Calculated properties

Compound	Space group	System	Theory	Remark	Result
Sn₂SiGe₃	P3m1, no. 156	Sb_Sn (next to 4 Ge), on 1 of 8 sublattice sites	DFT (PBE)	-	near-Fermi-level density of states (DOS, window half-width ≈ 0.4 eV) 0.157 states/eV per atom
ordered Ta₀.₅Nb₀.₅C	R3̄m, no. 166	Nᵢ⁰, cell size N_atoms = 28	DFT (PBE)	-	near-Fermi-level density of states (DOS, window half-width ≈ 0.4 eV) 0.309 states/eV per atom
WGeSi	I4mm, no. 107	In_Si, x_In = 20%	WC	-	near-Fermi-level density of states (DOS, window half-width ≈ 0.4 eV) 0.273 states/eV per atom
Li₂AuCd	Fm3̄m, no. 225	Cd_Au⁰, cell size N_atoms = 32	PBE+D3(BJ)	-	near-Fermi-level density of states (DOS, window half-width ≈ 0.4 eV) 0.272 states/eV per atom
Ti₂CN	R3̄m, no. 166	O_N, x_O = 25%	DFT (PBE)	-	near-Fermi-level density of states (DOS, window half-width ≈ 0.4 eV) 0.344 states/eV per atom
β-MoGe₂	-	Cᵢ⁰, cell size N_atoms = 27	AM05	-	near-Fermi-level density of states (DOS, window half-width ≈ 0.4 eV) 0.272 states/eV per atom
W₁₂TaMo	P1̄, no. 2	-	r2SCAN meta-GGA	-	near-Fermi-level density of states (DOS, window half-width ≈ 0.4 eV) 0.388 states/eV per atom; ΔE_mix vs. C2/m W₆Mo and C2/m W₆Ta -11.69 meV atom⁻¹
NbMo₃S₄Se₄	Pm, no. 6	Sb_Se (site 1 of 4), x_Sb = 25%	rev-vdW-DF2	-	near-Fermi-level density of states (DOS, window half-width ≈ 0.4 eV) 0.274 states/eV per atom
Co₃Ni₂Si₁₀	C2/m, no. 12	Al_Co (site 2 of 2), on 1 of 6 sublattice sites	r2SCAN meta-GGA	-	near-Fermi-level density of states (DOS, window half-width ≈ 0.4 eV) 0.236 states/eV per atom
Ba₂TiTaO₆	Cmmm, no. 65	N_O (next to 2 Ti), on 1 of 18 sublattice sites	DFT (PBE)	-	near-Fermi-level density of states (DOS, window half-width ≈ 0.4 eV) 0.181 states/eV per atom
Ag₆InSn	P4/mmm, no. 123	V_In⁰, cell size N_atoms = 32	DFT (PBE)	doubtful	near-Fermi-level density of states (DOS, window half-width ≈ 0.4 eV) 0.301 states/eV per atom
NbPt₂Si₃	Pmc2₁, no. 26	Zn_Si (next to 1 Nb, 5 Pt and 2 Si), on 1 of 12 sublattice sites	r²SCAN+D3(BJ)-ATM+SOC	-	near-Fermi-level density of states (DOS, window half-width ≈ 0.4 eV) 0.375 states/eV per atom
PtNiSi₂	Pmn2₁, no. 31	Pd_Ni, ε_biaxial = -3.6%, strain plane (010) in the ordered-cell basis, Pd doping level 25%	r2SCAN meta-GGA	-	near-Fermi-level density of states (DOS, window half-width ≈ 0.4 eV) 0.259 states/eV per atom
HfMoCN	P3m1, no. 156	Sn_Mo, x_Sn = 11.1%	DFT-LDA	-	near-Fermi-level density of states (DOS, window half-width ≈ 0.4 eV) 0.430 states/eV per atom
MoSi₃C₄	Cm, no. 8	P_Si (site 5 of 6), on 1 of 12 sublattice sites	DFT (PBE)	-	near-Fermi-level density of states (DOS, window half-width ≈ 0.4 eV) 0.253 states/eV per atom
NbMoN₂	P6̄m2, no. 187	-	revPBE	-	near-Fermi-level density of states (DOS, window half-width ≈ 0.4 eV) 0.414 states/eV per atom